First-principles data

Crystal & Space group & Method & Total magnetic moment per atom [Bohr magnetons per atom] \\
\hline
CaGa$_4$Zn & P6/mmm & DFT (r2SCAN) & 0.00 \\
CuHg$_2$InS$_4$ & I$\bar{4}$2m & DFT (r2SCAN) & 0.00 \\